Computed values

PBEsol gives antifluorite Li2Se in Fm-3m (-1% uniaxial strain along [111]) a ΔE vs. the undeformed cell of 0.365 meV/atom and a stress along the uniaxial loading direction (positive for tension) of -0.684 GPa.